Simulation summary

Formula & Case & Theory & Remark & Change in ionisation energy from the bare film (from the bulk band edge, mean of both faces) [eV] \\
\hline
unsupported 8-cation-layer (110) slab cleaved from ferroelectric o-ZrO$_2$ (Pca21) & polarization along c, NH$_3$ adsorbed on both sides, 1 per side per 37 Å² surface cell & one-shot HSE06 on r2SCAN+rVV10 orbitals and geometries & not checked against measurements; sensitive to the arrangement of H & 0.01 \\